compound & symmetry & case & method & remark & result \\
\hline
cubic Rh & #225 & freestanding (111) thin film (t = 1.1 nm), 5 atomic layers, with 8 F atoms/nm² adsorbed in an ordered layer on the top face, 300 K, current along [10-1] & RPBE on rescaled r2SCAN geometries & not checked against measurements & ballistic conductance per unit width at E − E_F = -0.2 eV 23.3 G₀/nm; ballistic conductance per unit width at E − E_F = -0.1 eV 22.8 G₀/nm; ballistic conductance per unit width at E − E_F = +0.1 eV 20.6 G₀/nm; ballistic conductance per unit width at E − E_F = +0.2 eV 20.7 G₀/nm \\
RhSi & Pnma & free-standing 0.64 nm thick (001) film, 8 atomic layers, both faces Si-terminated and cut 0.93 Å above the next Rh layer, 300 K, current along [010] & RPBE on rescaled r2SCAN geometries & not checked against measurements & Sharvin conductance per unit width 4.09 G₀/nm; ballistic Landauer conductance per cross-sectional area G/A 0.492 ×10¹⁵ S/m²; bulk-normalized ballistic conductance per area 1.35; (σ/τ)/(σ/τ)_bulk at equal constant τ 1.46 \\